formula, system, functional, remark, result
bilayer of WSSe (Se-W-S from the bottom) on MoSSe (S-Mo-Se from the bottom) in AbA CbC stacking, "sites lettered from the bottom, anions in capitals, strained to a common lattice", optB86b-vdW, not checked against measurements, vacuum-aligned VBM (upper-side vacuum) -5.941 eV; energy of the conduction band bottom with the top-side vacuum level set to zero -4.544 eV
gaseous MoOCl(NMe2), name: chloro(dimethylamido)oxomolybdenum, ωB97X-D3(BJ), a ground state's spin is unsure, Mo partial atomic charge (Hirshfeld) 0.70 e; O partial atomic charge (Hirshfeld) -0.36 e; Cl partial atomic charge (Hirshfeld) -0.28 e; Hirshfeld (stockholder) charge on the dimethylamido moiety -0.06 e; Mo Hirshfeld spin population 1.79; O Hirshfeld spin population -0.01